[harmonic transition-state theory on r²SCAN+rVV10//rev-vdW-DF2] dissociation of adsorbed SiCl3I into SiCl2I* and Cl* on Si-terminated Mo3Si(110) (remark: the same calculation in rev-vdW-DF2 missed its lab check on barriers; DFT didn't follow the whole path): log10 of the site-normalized backward rate constant in s⁻¹ at unit coverages, 300 °C = 0.2, log10 of the reactive sticking probability at 300 °C = -0.2
[harmonic transition-state theory on optB88-vdW//rev-vdW-DF2] reaction TiF4* + SiH3* → TiF3* + SiH3F* on Si-terminated C49-TiSi2(021) (axes a < c < b) (remark: the same calculation in rev-vdW-DF2 missed its lab check on barriers; the surface itself rearranges; only an estimate, as no saddle converged; further bonds break past the saddle): log10 of the site-normalized backward rate constant in s⁻¹ at unit coverages, 300 °C = 6.8
[harmonic transition-state theory on optB88-vdW//rev-vdW-DF2] surface reaction MoCl2(ads) + H(ads) → MoCl(ads) + HCl(ads) on Si-terminated hexagonal MoSi2(10-11) (remark: the same calculation in rev-vdW-DF2 missed its lab check on barriers; the saddle is only one stage's, and another may be higher; the path may not begin at the reactant's pose; DFT didn't follow the whole path): log10 of the site-normalized backward rate constant in s⁻¹ at unit coverages, 300 °C = 11.0
[harmonic transition-state theory on rev-vdW-DF2] RuH2(PF3)* → RuH2* + PF3* on Al-terminated RuAl(100) (remark: this method missed its lab check on barriers; an adsorbate has partly split): log10 of the site-normalized backward rate constant in s⁻¹ at unit coverages, 300 °C = 0.1
[harmonic transition-state theory on optB88-vdW//rev-vdW-DF2] the reaction Al(CH3)Cl2* → Al(CH3)Cl* + Cl* on Ru(0001) (remark: the same calculation in rev-vdW-DF2 missed its lab check on barriers; the path may not begin at the reactant's pose; no saddle, as the path falls straight to the products): log10 of the site-normalized backward rate constant in s⁻¹ at unit coverages, 300 °C = 10.4, log10 of the reactive sticking probability at 300 °C = 0.0
[harmonic transition-state theory on optB88-vdW//rev-vdW-DF2] the reaction CO* → C* + O* on Ni/Si-terminated NiSi(111) (remark: the same calculation in rev-vdW-DF2 missed its lab check on barriers; the surface itself rearranges): log10 of the site-normalized backward rate constant in s⁻¹ at unit coverages, 300 °C = -4.5
[harmonic transition-state theory on rev-vdW-DF2] Mo((CH3)3CN)(N(CH3)2)(ads) → Mo(N(CH3)2)(ads) + (CH3)3CN(ads) on Mo(321) (remark: this method missed its lab check on barriers): log10 of the site-normalized backward rate constant in s⁻¹ at unit coverages, 300 °C = 7.4
[harmonic transition-state theory on RPBE//rev-vdW-DF2] the reaction Rh(CH3C(O)CHC(CH2)O)(C2H4)2* → Rh(C2H4)2* + CH3C(O)CHC(CH2)O* on Rh(211) (remark: a pose with a barely broken bond is lower): log10 of the site-normalized backward rate constant in s⁻¹ at unit coverages, 300 °C = 1.6